First-principles data

Ga2Ta3Hf (space group Fmm2)
functional: DFT (r2SCAN)
interband ε2 (3 eV): 17
interband ε2 (5 eV): 8.8

Sn3Pt4SrBa2 (space group P-4m2)
functional: DFT (r2SCAN)
interband ε2 (0.5 eV): 72
interband ε2 (0.75 eV): 41
interband ε2 (1 eV): 24
interband ε2 (1.25 eV): 16
interband ε2 (1.5 eV): 19
interband ε2 (2 eV): 11